Relaxed structures from a DFT study of B on Ga's site next to Ca on Ga's site in GaN (P63mc)

They can include metastable forms, forms that only their symmetry keeps from distorting, and reference structures, such as a clean host or a free molecule. Many lattices were held, and may come from another functional. Learned potentials proposed many of the starting structures, and made any amorphous part.

A supercell with the defect (1 B, 1 Ca, 76 Ga and 78 N atoms, charge -1), relaxed in r2SCAN:
156
Lattice="11.1438 -2.7574 5.1846 -1.592 -8.2721 10.3692 6.3679 -5.5148 -10.3692" pbc="T T T"
N 8 -6.532 -8.413
Ga 6.368 -7.383 -7.774
N 4.795 -4.595 -5.879
N 6.378 -7.358 -5.826
N 9.586 -7.356 -5.818
N 12.817 -7.345 -5.811
Ga 6.357 -9.193 -5.167
Ga 4.782 -6.43 -5.205
Ga 7.974 -6.433 -5.202
Ga 11.188 -6.433 -5.186
N 4.781 -6.421 -3.258
N 7.973 -6.426 -3.251
N 15.885 -9.283 -3.227
N 6.359 -9.181 -3.224
N 9.547 -9.196 -3.236
N 12.73 -9.198 -3.228
N 11.151 -6.439 -3.232
N 3.189 -3.671 -3.25
N 6.364 -3.691 -3.219
Ga 15.914 -7.439 -2.655
Ga 14.298 -10.153 -2.583
Ga 7.947 -10.108 -2.6
Ga 11.133 -10.115 -2.594
Ga 9.552 -7.357 -2.599
Ga 12.748 -7.353 -2.601
Ga 6.373 -7.336 -2.609
Ga 4.773 -4.594 -2.592
Ga 7.954 -4.595 -2.585
Ga 4.775 -10.09 -2.481
N 7.96 -10.118 -0.663
N 3.179 -7.299 -0.668
N 6.387 -7.291 -0.672
N 6.131 -12.851 -0.566
N 11.141 -10.113 -0.645
N 14.325 -10.116 -0.636
N 4.777 -10.047 -0.565
N 9.553 -7.354 -0.644
N 12.744 -7.353 -0.649
N 4.777 -4.578 -0.639
N 7.973 -4.571 -0.632
N 11.137 -4.593 -0.633
N 3.177 -1.832 -0.642
Ga 11.103 -11.95 -0.006
Ga 14.319 -11.952 0.017
Ga 7.844 -11.931 0.007
Ga 9.543 -9.199 -0.001
Ga 12.733 -9.192 -0.006
Ga 6.381 -9.146 -0.03
Ga 4.781 -6.428 -0.007
Ga 7.969 -6.413 0.005
Ga 11.148 -6.437 -0.007
Ga 14.344 -6.43 -0.027
Ga 3.182 -3.68 0.002
Ga 6.369 -3.665 0
Ga 1.577 -0.963 0.013
B 4.777 -12.495 0.116
N 4.778 -12.415 1.57
N 11.139 -11.954 1.945
N 9.612 -9.193 1.948
N 12.749 -9.186 1.94
N 2.961 -9.058 1.872
N 6.594 -9.055 1.867
N 11.154 -6.432 1.945
N 9.572 -14.712 1.958
N 7.938 -11.951 1.951
N 14.331 -11.944 1.961
N 1.562 -6.391 1.956
N 4.781 -6.436 1.951
N 7.998 -6.377 1.955
N 3.196 -3.701 1.956
N 6.375 -3.666 1.956
N 9.575 -3.638 1.976
Ca 4.778 -10.261 2.318
Ga 6.376 -12.958 2.529
Ga 9.546 -12.865 2.583
Ga 12.739 -12.866 2.584
Ga 7.999 -10.082 2.58
Ga 11.173 -10.114 2.593
Ga 14.338 -10.1 2.58
Ga 9.558 -7.353 2.581
Ga 12.744 -7.352 2.583
Ga 3.154 -7.331 2.588
Ga 6.403 -7.33 2.582
Ga 1.583 -4.586 2.605
Ga 4.79 -4.61 2.591
Ga 7.981 -4.563 2.591
Ga 11.146 -4.602 2.594
Ga 3.225 -1.877 2.602
Ga 6.398 -1.832 2.601
N 6.352 -12.873 4.49
N 9.551 -12.873 4.535
N 12.735 -12.877 4.522
N 1.579 -10.103 4.547
N 7.965 -10.115 4.538
N 11.153 -10.118 4.547
N 9.548 -7.364 4.54
N 6.369 -7.345 4.544
N 12.736 -7.347 4.536
N 4.789 -4.592 4.549
N 7.973 -4.585 4.546
N 11.144 -4.634 4.546
N 14.567 -15.604 4.62
N 4.773 -10.12 4.635
N 3.174 -7.34 4.554
N 1.588 -4.593 4.561
Ga 12.851 -14.689 5.192
Ga 7.949 -11.954 5.159
Ga 11.15 -11.961 5.185
Ga 4.779 -11.936 5.192
Ga 14.315 -11.907 5.158
Ga 3.199 -9.197 5.176
Ga 6.351 -9.202 5.17
Ga 9.551 -9.204 5.183
Ga 12.738 -9.184 5.191
Ga 11.141 -6.462 5.186
Ga 1.579 -6.441 5.199
Ga 4.774 -6.44 5.185
Ga 7.957 -6.44 5.181
Ga 3.19 -3.682 5.185
Ga 6.382 -3.673 5.191
Ga 9.572 -3.716 5.2
N 12.759 -14.704 7.137
N 7.937 -11.951 7.12
N 11.082 -11.952 7.135
N 3.171 -9.183 7.15
N 6.37 -9.193 7.143
N 9.544 -9.196 7.135
N 7.938 -6.461 7.135
N 4.756 -6.441 7.147
N 11.132 -6.449 7.136
N 1.552 -6.444 7.165
Ga 9.521 -12.868 7.777
Ga 12.695 -12.836 7.77
Ga 1.589 -10.104 7.769
Ga 4.772 -10.109 7.758
Ga 7.954 -10.113 7.772
Ga 11.14 -10.112 7.769
Ga 3.152 -7.353 7.787
Ga 6.349 -7.369 7.783
Ga 9.54 -7.362 7.774
Ga -0.061 -7.333 7.819
N 4.775 -10.097 9.73
N 7.966 -10.101 9.729
N 11.135 -10.108 9.729
N 6.344 -7.353 9.743
N 3.103 -7.344 9.745
N 9.543 -7.344 9.724
Ga 7.967 -11.928 10.385
Ga 11.139 -11.942 10.381
Ga 3.178 -9.187 10.371
Ga 6.375 -9.194 10.381
Ga 9.552 -9.174 10.374
N 11.135 -11.93 12.343
N 6.408 -9.203 12.347
N 9.558 -9.143 12.315
Ga 8.03 -10.078 13.007
